Computed values

DFT (r2SCAN) gives Ag5MgO6Sb (space group P-31c, trigonal) a frequency of the strongest IR mode of 371 cm^-1, a maximum IR mode intensity of 1703 km/mol, a total infrared intensity of 6914 km/mol and a highest longitudinal-optic (LO) polar mode frequency of 637 cm^-1.
DFT (r2SCAN) predicts that LiGaO2 (space group Pna21) has a frequency of the strongest IR mode of 522 cm^-1, a maximum IR mode intensity of 388 km/mol, a total infrared intensity of 2051 km/mol and a highest longitudinal-optic (LO) polar mode frequency of 777 cm^-1.
DFT (r2SCAN) gives ferruccite (sodium fluoroborate) (space group Cmcm, orthorhombic) a frequency of the strongest IR mode of 1020 cm^-1, a maximum IR mode intensity of 606 km/mol, a total infrared intensity of 2034 km/mol and a highest longitudinal-optic (LO) polar mode frequency of 1182 cm^-1.
r2SCAN+U and PBEsol+U gives indium manganite (MnInO3) (space group P6_3/mmc, hexagonal) a frequency of the strongest IR mode of 305 cm^-1, a maximum IR mode intensity of 2075 km/mol, a total infrared intensity of 4903 km/mol and a highest longitudinal-optic (LO) polar mode frequency of 677 cm^-1.